Calculations on gaseous Si(NMe2)3(OiPr) (name: tris(dimethylamino)(isopropoxy)silane) with binary-encounter-Bethe (BEB) theory on Hartree-Fock orbitals with an ωB97M-V threshold (remark: this method missed its lab check) yield a total electron ionization (EI) cross-section maximum of 34.7 Å².
With HSE06, we obtain for the manganese–gallium complex (Mn_i–Ga_Si) in Si-I (charge 0, spin 2, about Cs symmetry, nucleus: Si with 4 Si at 2.34 to 2.43 Å and 1 Mn at 2.45 Å, 2.45 Å from the atom with the most spin) (remark: the isotropic part lacks core polarization) an isotropic hyperfine constant a(²⁹Si) of 17.0 MHz and an axial component b of the ²⁹Si hyperfine tensor (A∥ = a + 2b) of 1.35 MHz.
Calculations on the ligand transfer F* + AlCl2(CH3) → Cl* + AlFCl(CH3), which hands Cl to a top Sn atom (originally bonded to 6 F) on SnF4(001) (1.65 nm² cell) with r2SCAN+rVV10 yield a r(Cl-Sn) at the TS, bond formed of 2.32 Å, a r(Al-F) at the TS, bond formed of 2.32 Å, an interatomic Al-Cl distance in the activated complex (bond cleaved by the reaction) of 2.64 Å, an interatomic F-Sn distance in the activated complex (bond cleaved by the reaction) of 2.32 Å and a lower bound on the imaginary frequency of the transition state of 144 cm-1.
Calculations on the band of the bend of OH bonded to Si (mixed with the bend of OH bonded to Ru and Si; Si-O stretch of OH bonded to Si; the higher in wavenumber of 2 such; one mode per cell) at the reacting site before the step O-H* + O-Ru(C5H5)* → (O)2Ru* + CpH (earlier: RuCp2 binds at O-H and loses Cp as CpH) on amorphous SiO2 with 4.1 OH per nm² (1.5 nm² cell) with PBEsol (remark: not checked against measurements; one small patch, and a learned potential made the glass; rough, from few k-points) yield an in-plane IR intensity per cell (x + y) of 63 km/mol.
Calculations on a Zn atom (bonded to 4 O; 3.98 Å from the defect) at interstitial H (charge +1; as a hydroxyl; nearest metals Zn at 2.6 Å, In at 2.6 Å, In at 2.7 Å, Zn at 2.9 Å and Ga at 3.2 Å) in amorphous InGaZnO4 (cooled at 270 K/ps) with LAK on r2SCAN geometries (remark: such values missed their lab check; a learned potential made the glass; includes a lasting rearrangement of the glass) yield a nuclear quadrupole coupling constant C_Q of ⁶⁷Zn of 25.4 MHz.
With r2SCAN+rVV10, we obtain for a surface Zr atom (bonded to 6 O, and to O of the adsorbate; 1.3 Å below the adsorbate-free surface's top heavy atom) beside intact adsorbed CO2 on bare monoclinic ZrO2(-111) (coverage 0.75 per nm²) a length of the shortest zirconium–oxygen bond of 2.12 Å, a longest Zr–O bond of 2.25 Å and a Zr–O(ads) bond length of 2.22 Å.
Calculations on the vacancy–beryllium complex (V_O–Be_Ga) in β-Ga2O3 (mean bond lengths 1.84 Å to the 4 O neighbours of the Ga site and 1.91 Å to the 3 Ga neighbours of the O site, net magnetization 1 μB at charge 0 and 0 μB at charge -1, metastable configuration of charge -1) with DD-r2SCAN (remark: one charge is never the lowest (negative U); the host also self-traps holes; such values missed their lab check) yield a vertical transition energy for radiative hole capture, initial charge state -1 of 2.56 eV.
With r2SCAN+rVV10 on r2SCAN geometries, we obtain for (0001) cleavage through a layer of substitutional Al on Ru sites in Ru (P63/mmc) (Γ_Al = 15.79 nm⁻² (1 per primitive 2D cell), cell charge q = 0, cleaved between atomic planes spaced by 2.13 Å) (remark: the same calculation in r2SCAN missed its lab check) a change in relaxed work of separation per Al atom (bulk-to-surface segregation energy, negative if embrittling) of -0.29 eV and a relative change in relaxed work of separation with respect to the pure crystal of -11.6 %.
Calculations on Hf diffusion along the coincidence interface of Cu(111) with N-terminated TiN(111) (matched at 4:3 surface cells, rotated by 30°, TiN strained by -2.4% and -2.4%) with r2SCAN (remark: this method missed its lab check; an idealized interface; may depend on the cell's width) yield a migration energy of the Hf interstitial or interstitialcy along [-101] of 2.14 eV and a migration energy of the Hf interstitial or interstitialcy along [1-21] of 2.14 eV.
Calculations on SiH2Cl(ads) on Si-terminated t-WSi2(112) with preadsorbed Si (9.6 nm⁻²) (lateral cell area: 1.24 nm²) with rev-vdW-DF2 (remark: the surface itself rearranges) yield a shortest bond from adsorbate Si to surface Si of 2.37 Å, a d(Si–H) in the adsorbate of 1.50 Å and a d(Si–Cl) in the adsorbate of 2.11 Å.
With optB88-vdW//rev-vdW-DF2, we obtain for the reaction AlH2F* → AlHF* + H* on Al/Ru-terminated RuAl(110) (remark: the same calculation in rev-vdW-DF2 missed its lab check; the top lies below the separated reactants or products) an intrinsic activation energy of the surface step, from the adsorbed reactant of 0.04 eV and an apparent activation barrier, referenced to the gas-phase reactant of -3.55 eV.
Calculations on the reaction AlH2(Cp)* → AlH2* + (Cp)* on Al/Cu-terminated θ-CuAl2(101) with r2SCAN+rVV10//rev-vdW-DF2 (remark: the same calculation in rev-vdW-DF2 missed its lab check; no saddle was found on the path) yield a barrier along the proposed path, relative to the adsorbed reactant of 0.47 eV and an E_max(proposed path) − E(gas-phase reactant) of -1.33 eV.
With r2SCAN ΔSCF, we obtain for the vacancy–barium complex (V_O–Ba_Hf) in monoclinic HfO2 (P21/c) (charge -2, on the O site with 3 Hf at 2.04 to 2.14 Å, atom: Hf with 6 O at 2.10 to 2.32 Å, 2.0 Å from the defect) (remark: such values missed their lab check, which had only other elements; the frozen core may make Hf's shifts 10 to 20% too large) an EB(Hf 4f) − EB(Hf 4f, perfect crystal) of -1.18 eV, an initial-state Hf 4f binding-energy shift with respect to the pristine crystal of -0.61 eV and a final-state term of the Hf 4f CLS (referenced to the defect-free bulk) of -0.57 eV.
With r2SCAN, we obtain for an O atom (bonded to 3 Ga at 1.89 to 2.05 Å) in a-InGaO (In:Ga = 1:2) (defect-free quenched configuration #3) (remark: such values missed their lab check; a learned potential made the glass) a ¹⁷O C_Q of 5.98 MHz and an asymmetry parameter η of the electric field gradient tensor of 0.36.
Calculations on an O atom (bonded to 4 In; 2.98 Å from the defect) at an O vacancy (charge 0; the missing O was bonded to 3 In; nearest metals In at 1.7 Å, In at 2.3 Å, In at 2.5 Å, In at 3.0 Å and In at 3.2 Å) in a-InZnO (In:Zn = 2:1) with r2SCAN (remark: not checked against measurements; a learned potential made the glass; the structure isn't a minimum in HSE06; with the core hole its sign may differ) yield an initial-state O 1s core-level shift (CLS) from the mean O binding energy in the defect-free film of 0.12 eV and an O 1s BE shift (initial state only, same atom, defective minus pristine) of -0.02 eV.
With rev-vdW-DF2//r2SCAN+rVV10, we obtain for the reaction O-H* + AlCl3 → O-AlCl2* + HCl (first ligand exchange) on hydroxylated wz-ZnO ((10-10)) with surface densities of 3.0 terminal OH, 3.0 bridging OH and 3.0 H2O per nm² (lateral cell area of 1.34 nm²) (remark: not checked against measurements) an energy of the separated products relative to the separated reactants, at the best site found of -1.61 eV.